compound  case  functional  remark  XPS chemical shift of Ru 3d5/2 from the substrate component [eV]  Ru 3d5/2 CLS in the initial-state approximation, relative to the substrate peak [eV]  final-state relaxation term in BE(Ru 3d5/2) − BE(substrate Ru 3d5/2) [eV]
bare RuAl (110) substrate  surface Ru atom (bonded to 6 Al and 4 Ru, and to C and Ru of the adsorbate; 0.1 Å above the adsorbate-free surface's top heavy atom) beside reacted RuCp2 (split into C10H9Ru (on Al and Ru) and H (on Ru)), surface concentration Γ = 1.00 nm⁻²  r2SCAN ΔSCF on r2SCAN+rVV10 geometries  its lab check passed, but had no case like this; other products may be lower  0.14  0.23  -0.09